- CuCl (110) surface, top Cu atom (originally bonded to 3 Cl) carrying 1 tfac (the surface has 1 Cl fewer; tfac = trifluoroacetylacetonate), 1.60 nm² slab cell: r²SCAN+rVV10 (remark: the whole slab distorted, so it may not be the real surface) Bader charge of the Cu atom 0.69 e, total Bader charge of the ligands -0.81 e, outward displacement of the Cu atom -0.10 Å, length of the Cu atom's shortest bond to the surface 2.23 Å, number of the Cu atom's remaining bonds to the surface 2
- zinc-blende AlP (space group F$\bar{4}$3m), substitutional copper on the aluminum site (Cu$_\text{Al}$): r2SCAN Bader charge of the Cu atom (defect charge -2) 0.28 e